DFT results

Zr$_2$PtAu in No. 123
functional: PET-MAD-S 1.6 (machine-learned potential)
remark: doubtful: it relaxed to a cell whose proportions differ from the given one's by over 8%
formation energy: -0.7 eV per atom

MoP$_2$ in No. 12
functional: MS0
formation energy: -0.4 eV per atom

SnPb$_5$Si$_2$ in No. 82
functional: DFT-r2SCAN
formation energy: 0.3 eV per atom

TiTaMoAl in No. 47
functional: PET-MAD-S 1.6 (machine-learned potential)
formation energy: -0.2 eV per atom

Cu$_2$TeCl$_6$ in No. 148
functional: DFT (LDA)
formation energy: -0.7 eV per atom

CdSnTe$_2$ in No. 166
functional: DFT (LDA)
formation energy: -0.3 eV per atom

ordered PbGe$_{0.5}$Si$_{0.5}$Se$_4$ in No. 12
functional: DFT-r2SCAN
formation energy: -0.2 eV per atom

MgHg$_2$Te$_3$ in No. 44
functional: PBEsol+D3(BJ)
formation energy: -0.3 eV per atom

CsRbK$_2$CuAs$_2$ in No. 160
functional: TPSS
remark: doubtful: it includes the strain energy of another functional's geometry
formation energy: -0.3 eV per atom

B2Al3N3P2 in R3m
functional: DFT-r2SCAN
formation energy: -0.6 eV per atom

Zn$_6$Se$_2$Te$_3$S in No. 1
functional: SevenNet-0+D3(BJ) (machine-learned potential)
formation energy: -0.5 eV per atom

YAlWS$_6$ in No. 149
functional: DFT (LDA)
remark: doubtful: it includes the strain energy of another functional's geometry
formation energy: -1.1 eV per atom

Au7Cu in Fm-3m
functional: LAK
remark: doubtful: it includes the strain energy of another functional's geometry
formation energy: 0.1 eV per atom

YNi$_2$Zn in No. 166
functional: BLYP
formation energy: -0.5 eV per atom

LaCuGa in Imm2
functional: PET-OMat-S (machine-learned potential)
formation energy: -0.5 eV per atom

ordered Ge$_{0.25}$Sn$_{0.75}$S$_{1.75}$Se$_{0.25}$ in No. 156
functional: DFT-HSE06
remark: doubtful: it includes the strain energy of another functional's geometry
formation energy: -0.3 eV per atom